Computed values

Formula	Symmetry	Theory	Result
Cs₂Pb₂I₃Cl₂Br	Amm2, orthorhombic	r2SCAN	mean interatomic distance between iodine and its 2 nearest neighbouring atoms 3.203 angstrom
Tl4O4Cl2IBr	Fmm2	r2SCAN+D3(BJ)	mean interatomic distance between iodine and its 2 nearest neighbouring atoms 2.885 angstrom
CaThI₂Br₄	C2, monoclinic	r2SCAN+D3(BJ)	mean interatomic distance between iodine and its 2 nearest neighbouring atoms 3.101 angstrom; mean interatomic distance between bromine and its 2 nearest neighbouring atoms 2.864 angstrom